According to r2SCAN (on a learned potential's structures, which DFT didn't relax again where its forces were small, with any size correction from that potential's own relaxations), Mg2CdO3 (P-3m1) (ion: Cd, by: vacancy, directions: 1) has an Em(V_Cd) along the lowest-barrier path of 0.97 eV.